Simulation summary

* Rh<sub>6</sub>Zn<sub>5</sub>Ge [Cmmm, No. 65]: r²SCAN reflectance at 450 nm 50 %, reflectance at 550 nm 51 %, reflectance at 633 nm 48 %, reflectance at 650 nm 48 %
* Ti<sub>6</sub>Sn<sub>2</sub>Si [P-62m, No. 189]: r²SCAN spectral extent of optical hyperbolicity 0.00 eV, average interband ε₂ between 800 and 2500 nm 40
* LiEuGaF<sub>6</sub> [P-31c, No. 163]: r²SCAN in-plane (ab) electron effective mass 0.56 mₑ, electron effective mass along c 0.54 mₑ
* ordered AuTe1.5Se0.5 [No. 2]: r2SCAN+rVV10 N_5d(E<sub>F</sub>) of Au in states/(eV·Au atom) 0.19, N_5s(E<sub>F</sub>) of Te in states/(eV·Te atom) 0.023, N_5p(E<sub>F</sub>) of Te in states/(eV·Te atom) 0.53, N_4p(E<sub>F</sub>) of Se in states/(eV·Se atom) 0.41
* Ta2WCr [P4/mmm]: r²SCAN N_5d(E<sub>F</sub>) of Ta in states/(eV·Ta atom) 0.47, N_5d(E<sub>F</sub>) of W in states/(eV·W atom) 0.70, N_3d(E<sub>F</sub>) of Cr in states/(eV·Cr atom) 1.01
* La<sub>2</sub>Nb<sub>2</sub>N<sub>5</sub> [C2/m, No. 12]: r²SCAN N 2p orbital occupancy per atom 4.0, occupied N 2p band centre relative to E<sub>F</sub> -3.69 eV
* BaLa<sub>2</sub>MnN<sub>4</sub> [Cmcm, No. 63]: r²SCAN Mn 3d orbital occupancy per atom 5.1, occupied Mn 3d band centre relative to E<sub>F</sub> -3.70 eV, N 2p orbital occupancy per atom 4.1, occupied N 2p band centre relative to E<sub>F</sub> -2.88 eV
* Y<sub>3</sub>Zn<sub>2</sub>Al<sub>3</sub> [Cmcm, No. 63]: r²SCAN total magnetic moment per atom 0.10 μB/atom
* Sr<sub>8</sub>MgIn<sub>2</sub> [Immm, No. 71]: r²SCAN elastic stiffness constant C<sub>11</sub> 36.1 GPa, elastic stiffness constant C<sub>12</sub> 9.3 GPa, elastic stiffness constant C<sub>13</sub> 14.2 GPa, elastic stiffness constant C<sub>22</sub> 29.2 GPa, elastic stiffness constant C<sub>23</sub> 12.9 GPa, elastic stiffness constant C<sub>33</sub> 23.3 GPa
* Ni<sub>3</sub>Pt [I4/mmm, No. 139]: r²SCAN theoretical SOC-corrected band gap 0.00 eV
* Cs<sub>2</sub>SrCaI<sub>6</sub> [Fm-3m, No. 225]: r2SCAN+rVV10 shifted to the HSE06 gap optical absorption edge at 10 μm⁻¹ (direct transitions only) 5.22 eV, α<sub>dir</sub>(589 nm) 0.00 per μm, ideal PCE at 0.5 μm absorber thickness (direct transitions only) 0.0 %
* HfGeSe<sub>4</sub> [Cmc2<sub>1</sub>, No. 36]: r2SCAN+rVV10 conduction-band effective mass 0.49 mₑ
* HgPuH<sub>2</sub>Cl<sub>8</sub> [P-1, No. 2]: r2SCAN+rVV10 onset of opposite-spin states below the top of the valence band 0.30 eV, E<sub>CBM</sub>(opposite spin) − E<sub>CBM</sub> 1.05 eV
* C<sub>9</sub>H<sub>12</sub>BrNO<sub>3</sub>S [P-1, No. 2]: HSE theoretical VBM–CBM gap 5.87 eV
* Ti2Rh3Pt3 [Pmmm]: r²SCAN first-neighbor distance r(Ti–Rh) 2.69 Å, first-neighbor distance r(Rh–Pt) 2.71 Å, Pt–Pt nearest-neighbor distance 2.73 Å
* Na2ErYS4 [P2/m]: r²SCAN electron m* at 5° relative to the a axis 0.52 mₑ, electron m* (∥ b) 0.53 mₑ, electron effective mass at 5° from the normal to the ab plane 0.77 mₑ
* CeCo2Si2 [I4/mmm]: r²SCAN total magnetic moment per atom 0.09 μB/atom
* Mn2Hf3S8 [C2/m]: r2SCAN shifted to the HSE06 gap refractive index for 589 nm light polarised at an angle of 28° to the a-axis 3.07, index of refraction for b-polarized light (589 nm) 3.21, n(589 nm) at 33° from c 3.35
* Tutton salt Rb<sub>2</sub>Cr(SO<sub>4</sub>)<sub>2</sub>·6H<sub>2</sub>O: r2SCAN+U shifted to the HSE06 gap n(0) 1.49, optical permittivity ε<sub>opt</sub> 2.23, n at 589 nm 1.50, zero-frequency electronic birefringence Δn(0) 0.013, birefringence value (Δn) at λ = 589 nm 0.013, Abbe number 82
* Ca<sub>2</sub>PdPt<sub>3</sub> [R-3m, No. 166]: r²SCAN Pd NQCC (absolute value) 183 MHz, highest NQR transition frequency for Pd 55.0 MHz
* MgIn<sub>4</sub>Sn [C2/c, No. 15]: r²SCAN magnesium electric field gradient (V<sub>zz</sub>) -0.42 ×10²¹ V/m², quadrupole asymmetry parameter for magnesium 0.97, Mg NQCC (absolute value) 2.02 MHz, highest NQR transition frequency for Mg 0.538 MHz, tin electric field gradient (V<sub>zz</sub>) -9.25 ×10²¹ V/m², quadrupole asymmetry parameter for tin 0.43
* C<sub>20</sub>H<sub>14</sub>N<sub>4</sub> [P-1, No. 2]: r2SCAN+rVV10 shifted to the HSE06 gap optical absorption edge at 1 μm⁻¹ (direct transitions only) 2.79 eV, theoretical onset energy in excess of the band gap E<sub>g</sub> 0.12 eV, optical absorption edge at 10 μm⁻¹ (direct transitions only) 2.79 eV, α<sub>dir</sub>(589 nm) 0.00 per μm, ideal PCE at 0.5 μm absorber thickness (direct transitions only) 6.0 %
* SrScPt<sub>2</sub>Zn<sub>2</sub> [P-3m1, No. 164]: r²SCAN volume per atom 20.5 Å³/atom
* Tl5Se2Cl [P4/ncc]: r2SCAN+rVV10 centroid of the occupied Cl 3p PDOS (E<sub>VBM</sub> = 0) -3.82 eV